crystal & space group & case & functional & remark & result \\
\hline
Sr2RuPt3Ge4 & P-4m2 & neutral Pt vacancy (5-fold site), 30-atom cell & hybrid DFT (HSE06) & - & mean density of states in a window of roughly ±0.4 eV centred on E$_F$ 0.314 states/eV per atom \\
Mg$_2$Pt$_3$Pd$_8$ & P$\bar{1}$ & - & r2SCAN+SOC & - & mean density of states in a window of roughly ±0.4 eV centred on E$_F$ 0.999 states/eV per atom \\
Mg2IrAl3 & P63/mmc & - & DFT-PBEsol & - & mean density of states in a window of roughly ±0.4 eV centred on E$_F$ 0.398 states/eV per atom; isotropic shear modulus μ (Hill approximation) 53.38 GPa; Hill-averaged Young's modulus 136.8 GPa; C11 157.9 GPa; C12 71.34 GPa; C13 67.62 GPa \\
Sn$_2$Si$_6$C$_7$Ge & R3m & - & GFN1-xTB (tight binding) & - & mean density of states in a window of roughly ±0.4 eV centred on E$_F$ 0.057 states/eV per atom \\
PtCu$_2$Al & I$\bar{4}$m2 & - & r2SCAN+SOC & - & mean density of states in a window of roughly ±0.4 eV centred on E$_F$ 0.330 states/eV per atom \\
La$_2$NiPtSn & Pm & - & DFT-PBEsol & - & mean density of states in a window of roughly ±0.4 eV centred on E$_F$ 0.687 states/eV per atom; enthalpy of mixing ΔH$_{mix}$ from the Cmmm end members La$_2$Ni$_2$Sn and La$_2$Pt$_2$Sn -17.19 meV/atom \\
WCr$_3$ & P4/mmm & neutral Cr monovacancy (V$_\text{Cr}$) (next to 8 Cr), 32-atom cell & r2SCAN+rVV10 & doubtful & mean density of states in a window of roughly ±0.4 eV centred on E$_F$ 0.393 states/eV per atom; spin polarization near E$_F$ -36.88 %; total magnetization of the cell 4.994 μB; largest on-site spin moment 2.694 μB \\
Sc$_3$CoIn & P6$_3$/mmc & Rh dopant on a Co site (Rh$_\text{Co}$), 1 in 6 & DFT-PBEsol & - & mean density of states in a window of roughly ±0.4 eV centred on E$_F$ 0.844 states/eV per atom \\
Sc$_2$Ru$_{12}$P$_7$ & P$\bar{6}$ & S dopant on a P site (S$_\text{P}$) (7-fold site), 1 in 14 & hybrid DFT (HSE06) & - & mean density of states in a window of roughly ±0.4 eV centred on E$_F$ 0.273 states/eV per atom \\
HfTi$_4$N & P$\bar{1}$ & neutral Ti monovacancy (V$_\text{Ti}$) (13-fold site), 36-atom cell & rev-vdW-DF2 & - & mean density of states in a window of roughly ±0.4 eV centred on E$_F$ 1.006 states/eV per atom \\
Au2Ag & I41/amd & neutral Au interstitial, 24-atom cell & r2SCAN+SOC & - & mean density of states in a window of roughly ±0.4 eV centred on E$_F$ 0.274 states/eV per atom \\
Ta$_2$PdSe$_6$ & C2/m & - & r2SCAN+rVV10 & - & mean density of states in a window of roughly ±0.4 eV centred on E$_F$ 0.152 states/eV per atom \\
Ba$_6$Os$_2$N$_6$O & R$\bar{3}$ & neutral O interstitial (O$_\text{i}$), 30-atom cell & DFT (r2SCAN) & - & mean density of states in a window of roughly ±0.4 eV centred on E$_F$ 0.334 states/eV per atom; largest on-site spin moment 0.422 μB \\
Cu$_5$Ge & Cmmm & - & r2SCAN+rVV10 & - & mean density of states in a window of roughly ±0.4 eV centred on E$_F$ 0.307 states/eV per atom \\
Hf$_2$WTiC$_4$ & R3m & neutral C monovacancy (V$_\text{C}$) (next to 3 Hf and 3 Ti), 32-atom cell & BLYP & - & mean density of states in a window of roughly ±0.4 eV centred on E$_F$ 0.283 states/eV per atom \\
Pt$_2$NiZn & P4/mmm & neutral Zn monovacancy (V$_\text{Zn}$), 32-atom cell & DFT-PBEsol & - & mean density of states in a window of roughly ±0.4 eV centred on E$_F$ 0.980 states/eV per atom; spin polarization near E$_F$ -2.66 %; total magnetization of the cell 1.477 μB; largest on-site spin moment 0.121 μB \\
romarchite (tin monoxide) & - & Br dopant on an O site (Br$_\text{O}$), 1 in 16 & HISS & - & mean density of states in a window of roughly ±0.4 eV centred on E$_F$ 0.095 states/eV per atom \\
W$_3$Ti$_5$Si$_8$ & Pmm2 & neutral Si monovacancy (V$_\text{Si}$) (site 3 of 4), 32-atom cell & r2SCAN+D3(BJ) & - & mean density of states in a window of roughly ±0.4 eV centred on E$_F$ 0.555 states/eV per atom \\
Cu$_4$Al & P2$_1$3 & Cd dopant on an Al site (Cd$_\text{Al}$), 1 in 8 & hybrid DFT (HSE06) & - & mean density of states in a window of roughly ±0.4 eV centred on E$_F$ 0.235 states/eV per atom \\
NaPd$_3$Ge$_2$ & Imma & Cu dopant on a Pd site (Cu$_\text{Pd}$) (site 2 of 2), 1 in 18 & DFT-PBEsol & - & mean density of states in a window of roughly ±0.4 eV centred on E$_F$ 0.257 states/eV per atom \\
Sr$_2$InRh$_3$Sn$_4$ & P$\bar{4}$m2 & neutral Sn monovacancy (V$_\text{Sn}$) (site 2 of 3), 30-atom cell & r2SCAN+SOC & - & mean density of states in a window of roughly ±0.4 eV centred on E$_F$ 0.590 states/eV per atom \\
TiIn$_3$ & I4/mmm & neutral Ti monovacancy (V$_\text{Ti}$), 36-atom cell & DFT-PBEsol & - & mean density of states in a window of roughly ±0.4 eV centred on E$_F$ 0.542 states/eV per atom \\
Ir$_7$Ga & Fm$\bar{3}$m & neutral Ga monovacancy (V$_\text{Ga}$), 32-atom cell & optB88-vdW & doubtful & mean density of states in a window of roughly ±0.4 eV centred on E$_F$ 0.849 states/eV per atom \\
Cd$_2$Si & Fm$\bar{3}$m & - & WC & - & mean density of states in a window of roughly ±0.4 eV centred on E$_F$ 0.267 states/eV per atom \\